{"compound": "CaCrTiP3O12", "space_group": "R3c, no. 161", "method": "r2SCAN+U", "rms displacement along one axis at 298 K (Ca) [Å]": 0.103, "rms displacement along one axis at 298 K (Cr) [Å]": 0.063, "rms displacement along one axis at 298 K (Ti) [Å]": 0.064, "rms displacement along one axis at 298 K (P) [Å]": 0.063, "rms displacement along one axis at 298 K (O) [Å]": 0.103}